Calculated properties

[GGA-PBEsol] BiTaSe4, sheet: WF = 5.58 eV